First-principles data

- K2TiCl2I4 [#12]: HSE06 volume per atom 37.2 Å³/atom
- Al2C [#164]: r2SCAN ρ 2.467 g cm⁻³, mean distance to the closest neighbouring atom 2.239 Å, a 2.607 Å, lattice parameter c 15.09 Å, ⟨d_NN⟩ (C site, 3-fold coordination) 1.505 Å